a free-standing (001) film of 3 cation layers cut from polar orthorhombic (Pca21) ZrO2 (polar axis c, with 1 × (F⁻ added on the positive face and O replaced by F on the negative face) per 27 Å² cell) was studied in one-shot HSE06 on r2SCAN+rVV10 orbitals and geometries (remark: this method missed its lab check; the k-mesh can miss a band edge), where its ionisation potential from the bulk valence band maximum at the positively polarised face equals 7.49 eV and its ionization energy from the bulk VBM at the negative polar surface equals 8.86 eV. Within r2SCAN+rVV10//rev-vdW-DF2, loss of one H atom from adsorbed SiHF$_{2}$ to the surface, forming SiF$_{2}$* and H*, on Si-terminated Mo$_{3}$Si(110) (remark: the same calculation in rev-vdW-DF2 missed its lab check) is found to have an energy barrier for the surface reaction from the adsorbed initial state of 0.49 eV. Within rev-vdW-DF2, single Pt atom on S-deficient freestanding monolayer 1H-NbS$_{2}$, one S atom removed from the top surface (landing site when arriving from above) is found to have a net Bader charge of Pt of -0.59 e, a Hirshfeld atomic spin moment, Pt of 0.00 μB, a total magnetisation of 0 μB and a closest Pt–Nb distance of 2.58 Å. Within DFT-r2SCAN, an O atom (bonded to 2 Ga and 2 Zn at 1.89 to 2.19 Å) in amorphous In-Ga-Zn oxide (In:Ga:Zn = 1:3:2) (defect-free, quenched sample 2) (remark: such values missed their lab check; a learned potential made the glass; the sign means little, as η is near 1) is found to have a C_Q(¹⁷O) of 2.95 MHz and an electric field gradient asymmetry parameter of 0.95.